Calculated properties

The neutral point defect v_Te (site 6 of 6) in CdHgZnTe3 (cadmium mercury zinc telluride) [P3m1] (36-atom cell, chemical potentials of the pure elements) was studied in r2SCAN+rVV10+SOC (remark: doubtful: it includes the strain energy of another functional's geometry), where its E_f equals 2.63 eV.
Within WC, a (0001)-cut slab of Ag3Cu intermetallic (thickness ≈ 9 Å) is found to have a DOS within ~0.2 eV of E_F of 0.226 states/eV per atom.
A (100) slab of LaCoAs2 (lanthanum cobalt arsenide) [P4/nmm] (11.7 Å thin film) was studied in PBEsol+DMFT, where its largest local d moment surviving at long times in the paramagnet equals 0.317 μB, its largest unscreened (instantaneous) d-shell local moment equals 1.448 μB and its quasi-particle mass in units of the bare band mass equals 1.351.
AgAlS2O8 [C2/m] was studied in r2SCAN, where its atomic volume equals 12.0 Å3/atom.
The point defect Fe_In in In2BP3 [I-4m2] (site fraction 1/10) was studied in HSE06 (remark: doubtful), where its net spin magnetic moment per cell equals 1 μB.
A 2D sheet of magnesium iodide [P3m1] (1 layer thick) was studied in HSE06+D3, where its calculated energy band gap equals 4.62 eV.
A (101) slab of Y3Ni2Zn intermetallic [P4/mmm] (6.5 Å thin film) was studied in HSE06 (remark: doubtful: it includes the strain energy of another functional's geometry), where its E_surf equals 1.42 J m-2.
Ta3W2Mo3 intermetallic [Immm] was studied in EAM (force field) (remark: without LO-TO splitting), where its highest phonon wavenumber at q = 0 (without LO–TO splitting) equals 238 cm-1.